Calculations on WV3C4 [#187] with PET-OMAD-S (machine-learned potential) yield a bulk modulus of 302 GPa. Calculations on TiTaNbRu3 [#99] with PBEsol yield a bulk modulus of 244 GPa. Calculations on Nb4SiC2Sb [#187] with PBEsol yield a bulk modulus of 203 GPa. Calculations on Co6Zn3SnPb2 [#71] with PBEsol yield a bulk modulus of 161 GPa. With PBEsol, we obtain for Ni2Cu3 [#12] a bulk modulus of 194 GPa. Calculations on HfTiNb2Ge2 [#107] with PET-MAD-S 1.6 (machine-learned potential) yield a bulk modulus of 136 GPa. With PBEsol, we obtain for MnIn12 [Im-3] a bulk modulus of 45 GPa. With PBEsol, we obtain for GaGe2P [#122] a bulk modulus of 69 GPa.